amorphous AlBN2 on GaN
functional: r2SCAN with hybrid band edges
remark: a learned potential made the glass
VBO (barrier for holes from GaN into AlBN2): -0.473 eV

monolayer CaFI stacked on monolayer SiH
functional: HSE06 with r2SCAN's spin-orbit shift
calculated band gap of SiH: 2.91 eV
calculated band gap of CaFI: 5.25 eV

I-42m V3S(110) on Fm-3m MgO(100)
functional: r2SCAN+rVV10 with HSE06 band edges
remark: this method failed a lab check: a barrier's change between two metals on one substrate
Φ_Bn: 2.47 eV
Φ_Bp: 4.23 eV

orthorhombic BeAl2O4(100) with a hexagonal LaGa2(0001) overlayer
functional: r2SCAN+rVV10
minimum distance across the interface d_min: 2.43 angstrom
interface dipole barrier: 0.513 eV

Al0.8Ho0.2O1.5 in contact with GaN
functional: DFT (r2SCAN)
remark: a learned potential made the glass
volumetric mass density of the gate dielectric: 4.21 g/cc
insulator's high-frequency relative permittivity ε_∞: 2.87

NaCa4B3N6 [Im-3m]
functional: DD-RSH-CAM
calculated energy by which the lowest direct gap exceeds the band gap with the DD-RSH-CAM functional: 0.76 eV

tetragonal SnO2(101) with a tetragonal ZrSiO4(110) overlayer
functional: r2SCAN+rVV10
separation work: 1.71 J m-2
minimum distance across the interface d_min: 1.76 angstrom
interface dipole barrier: 0.547 eV

cubic C(110) with an orthorhombic ScSi(111) overlayer
functional: r2SCAN+rVV10
minimum distance across the interface d_min: 1.87 angstrom